r2SCAN+SOC predicts that the orthorhombic Au1 Cu2 Zn1(110) surface (Pmmm) (4.4 Å thick layer) has a calculated electronic band gap of 0.0 eV.